In-Ga-Zn oxide (amorphous, 1:1:4 metal atomic ratio), O atom (bonded to 1 Ga and 3 Zn; 2.44 Å from the defect) at an O vacancy holding one H (charge +1; as H on metal; the missing O was bonded to 2 In and 2 Zn; nearest metals In at 1.9 Å, Zn at 2.0 Å, Zn at 2.2 Å, In at 3.0 Å and Ga at 3.0 Å); r²SCAN (remark: such values missed their lab check; a learned potential made the glass; the sign means little, as η is near 1); ¹⁷O NMR quadrupolar coupling parameter C_Q 3.05 MHz; EFG asymmetry parameter η 0.92